DFT results

When the step along [001] on the (110) surface of NiAl [Pm-3m] (unreconstructed, one layer high, from the vicinal (210) surface with terraces 6.1 Å wide, second lowest-energy edge termination in PBEsol at midway chemical potentials, whose least coordinated atom is Ni with 8 neighbours, with 0.5 fewer Al atoms per period than the crystal and its terraces would have) is calculated with r²SCAN+rVV10 on rescaled PBEsol geometries (remark: such dipoles came out smaller than the few measured ones), the electric dipole moment of one repeat length of step (positive for work function change ΔΦ < 0) is 0.124 D.